First-principles data

1. clean Ru(0001) vs. amorphous SiO$_{2}$ with 4.1 OH/nm², initial uptake of tricarbonyl(trimethylenemethane)ruthenium after the inhibitor (dimethylamino)trimethylsilane (100 Pa; a full layer wherever it stays), precursor at 10 Pa: transition-state theory on rev-vdW-DF2//r2SCAN+rVV10 (no better than guessing on published processes) (remark: this method missed its lab check on sticking probabilities; first steps on ideal surfaces, not a film's selectivity; one patch of a glass that a learned potential made; the limits are for a further step that takes 1 s or no time; the reference surface relaxed to a lower form; the slab has a lower form; this approach missed its lab check on selectivity; uptake on Ru(0001) is rough; uptake on SiO2 is rough) lower limit of the common logarithm of the Ru(0001)-to-SiO$_{2}$ uptake-rate ratio at 150 °C 17.7, lower limit of the common logarithm of the Ru(0001)-to-SiO$_{2}$ uptake-rate ratio at 250 °C 14.3, upper bound for the uptake rate on Ru(0001) relative to that on SiO$_{2}$, as log10, at 150 °C 22.9, upper bound for the uptake rate on Ru(0001) relative to that on SiO$_{2}$, as log10, at 250 °C 19.8